First-principles data

Crystal & Space group & Theory & Average plasma frequency ω$_{p}$ [eV] \\
\hline
SmPtSi & I4$_{1}$md & r2SCAN, from the Fermi surface & 3.89 \\
La$_{3}$In & P6$_{3}$/mmc & PBE, from the Fermi surface & 2.89 \\
alpha-Pt$_{2}$Si & - & r2SCAN, from the Fermi surface & 7.36 \\
ThPt2Si2 & P4/nmm & r2SCAN, from the Fermi surface & 4.06 \\
ordered Mg$_{0.75}$Cd$_{0.25}$ & P6$_{3}$/mmc & r2SCAN, from the Fermi surface & 5.98 \\
Sc2Pt3Si2 & Pbam & r2SCAN, from the Fermi surface & 1.88 \\
Y$_{3}$Al & P6$_{3}$/mmc & PBE, from the Fermi surface & 2.92 \\